Computed values

[r2SCAN+rVV10] hexagonal ZnCuRh2Sr4 in P-6m2, no. 187: permittivity at 633 nm (ε1) = -0.76, permittivity at 633 nm (ε2) = 12
[DFT (r2SCAN)] Y2HfRh5Ga2 in P4/mbm: permittivity at 633 nm (ε1) = -0.76, permittivity at 633 nm (ε2) = 15
[DFT (r2SCAN)] hexagonal Zn3Mo in P63/mmc, no. 194: permittivity at 633 nm (ε1) = 11, permittivity at 633 nm (ε2) = 19
[DFT (r2SCAN)] tetragonal Ga4Pd3RhCa2 in P-4m2, no. 115: permittivity at 633 nm (ε1) = -12, permittivity at 633 nm (ε2) = 14
[DFT (r2SCAN)] orthorhombic Ga3ZnCa4 in Pmm2, no. 25: permittivity at 633 nm (ε1) = -8.0, permittivity at 633 nm (ε2) = 14
[DFT (r2SCAN)] hexagonal Ti4C2SbSe in P-6m2, no. 187: permittivity at 633 nm (ε1) = -2.5, permittivity at 633 nm (ε2) = 17
[r2SCAN+rVV10] monoclinic GaLa4SeS2 in P2/m, no. 10: permittivity at 633 nm (ε1) = -1.6, permittivity at 633 nm (ε2) = 6.3
[DFT (r2SCAN)] Ta2CuZn in P4mm: permittivity at 633 nm (ε1) = -2.2, permittivity at 633 nm (ε2) = 20